Computed values

## (100)-oriented PtPdGe surface (I-4m2), 9.9 Å slab
HSE06 results
remark: doubtful: it includes the strain energy of another functional's geometry
surface energy γ: 1.22 J m⁻²

## (010)-oriented scandium dioxide surface (C2/m), 5.0 Å slab
r2SCAN+D3(BJ) results
surface energy γ: 1.85 J m⁻²